DFT results

Crystal & Space group & Case & Method & Remark & Result \\
\hline
Cu5Al & P2/m & - & SevenNet-l3i5 (machine-learned potential) & - & Hill shear modulus 36.11 GPa; modulus of elasticity (Hill average) 99.82 GPa; ν_VRH 0.382; polycrystalline longitudinal sound velocity 4.943 km/s; polycrystalline shear wave velocity 2.160 km/s; Debye temperature ΘD from the average sound velocity 314.4 K \\
Ni4Pd5 & Immm & - & MEAM (force field) & - & Hill shear modulus 61.69 GPa; modulus of elasticity (Hill average) 166.9 GPa; ν_VRH 0.352; polycrystalline longitudinal sound velocity 5.042 km/s; polycrystalline shear wave velocity 2.407 km/s; Debye temperature ΘD from the average sound velocity 340.3 K \\
BiAuAs & P213 & - & PET-OMAD-S (machine-learned potential) & - & Hill shear modulus 22.08 GPa; modulus of elasticity (Hill average) 60.88 GPa; elastic stiffness constant C11 118.3 GPa; elastic stiffness constant C12 66.08 GPa; elastic stiffness constant C44 19.75 GPa; ν_VRH 0.379 \\
TlNiSe & C2/m & - & PET-OMat-S (machine-learned potential) & - & Hill shear modulus 5.84 GPa; modulus of elasticity (Hill average) 16.24 GPa; ν_VRH 0.390; polycrystalline longitudinal sound velocity 1.994 km/s; polycrystalline shear wave velocity 0.846 km/s; Debye temperature ΘD from the average sound velocity 99.86 K \\
ZnHg2Mg2S5 & R3m & - & PET-OMat-S (machine-learned potential) & - & Hill shear modulus 19.43 GPa; modulus of elasticity (Hill average) 52.09 GPa; elastic stiffness constant C11 84.00 GPa; elastic stiffness constant C12 40.03 GPa; elastic stiffness constant C13 36.61 GPa; elastic stiffness constant C33 94.44 GPa \\
Ge4Se5S & C2/m & - & MACE-MPA-0 (machine-learned potential) & doubtful: it relaxed to a cell whose proportions differ from the given one's by over 8% & Hill shear modulus 15.97 GPa; modulus of elasticity (Hill average) 40.35 GPa; ν_VRH 0.263; polycrystalline longitudinal sound velocity 3.151 km/s; polycrystalline shear wave velocity 1.786 km/s; Debye temperature ΘD from the average sound velocity 205.6 K \\
CdMgCs4Ge2 & C2/m & on the lattice of Cs4MgCdPb2 & PET-MAD-S 1.6+D3(BJ) (machine-learned potential) & - & Hill shear modulus 3.30 GPa; modulus of elasticity (Hill average) 8.05 GPa; ν_VRH 0.221; polycrystalline longitudinal sound velocity 1.617 km/s; polycrystalline shear wave velocity 0.967 km/s; Debye temperature ΘD from the average sound velocity 87.72 K \\
Pt2Rh3Co3 & Pmm2 & - & MACE-MPA-0 (machine-learned potential) & - & Hill shear modulus 103.0 GPa; modulus of elasticity (Hill average) 269.2 GPa; ν_VRH 0.306; polycrystalline longitudinal sound velocity 5.255 km/s; polycrystalline shear wave velocity 2.777 km/s; Debye temperature ΘD from the average sound velocity 387.2 K \\
Pd5ZnSb & P4/mmm & - & PET-OMAD-S (machine-learned potential) & - & Hill shear modulus 53.91 GPa; modulus of elasticity (Hill average) 145.2 GPa; elastic stiffness constant C11 204.4 GPa; elastic stiffness constant C12 115.6 GPa; elastic stiffness constant C13 144.9 GPa; elastic stiffness constant C33 203.8 GPa \\
Ga4Al2PSb5 & P3m1 & - & vdW-DF2 & - & Hill shear modulus 25.31 GPa; modulus of elasticity (Hill average) 62.31 GPa; elastic stiffness constant C11 74.83 GPa; elastic stiffness constant C12 24.79 GPa; elastic stiffness constant C13 14.34 GPa; elastic stiffness constant C33 90.91 GPa \\
Sn8InTlZn6Ba4 & I-42m & - & PET-OMat-S (machine-learned potential) & - & Hill shear modulus 15.59 GPa; modulus of elasticity (Hill average) 41.33 GPa; elastic stiffness constant C11 61.57 GPa; elastic stiffness constant C12 27.12 GPa; elastic stiffness constant C13 29.52 GPa; elastic stiffness constant C33 60.37 GPa \\
LuNa3Cl6 & R-3 & - & r2SCAN & - & Hill shear modulus 11.21 GPa; modulus of elasticity (Hill average) 29.13 GPa; elastic stiffness constant C11 34.47 GPa; elastic stiffness constant C12 15.09 GPa; elastic stiffness constant C13 19.47 GPa \\
ZnCdBe2Se4 & I-42m & - & PET-OMat-S (machine-learned potential) & - & Hill shear modulus 30.80 GPa; modulus of elasticity (Hill average) 78.95 GPa; elastic stiffness constant C11 86.91 GPa; elastic stiffness constant C12 44.68 GPa; elastic stiffness constant C13 46.21 GPa; elastic stiffness constant C33 94.95 GPa \\
Zr5B4 & R-3m & - & MACE-MPA-0 (machine-learned potential) & - & Hill shear modulus 53.23 GPa; modulus of elasticity (Hill average) 139.1 GPa; elastic stiffness constant C11 194.5 GPa; elastic stiffness constant C12 89.07 GPa; elastic stiffness constant C13 83.63 GPa; elastic stiffness constant C33 178.6 GPa \\
PtCuNi & P3m1 & - & EAM (force field) & - & Hill shear modulus 43.08 GPa; modulus of elasticity (Hill average) 117.7 GPa; elastic stiffness constant C11 218.2 GPa; elastic stiffness constant C12 137.6 GPa; elastic stiffness constant C13 98.70 GPa; elastic stiffness constant C33 220.0 GPa \\
AlZr3O & Cmcm & - & SevenNet-l3i5 (machine-learned potential) & - & Hill shear modulus 47.75 GPa; modulus of elasticity (Hill average) 127.3 GPa; ν_VRH 0.333; polycrystalline longitudinal sound velocity 5.697 km/s; polycrystalline shear wave velocity 2.852 km/s; Debye temperature ΘD from the average sound velocity 364.0 K \\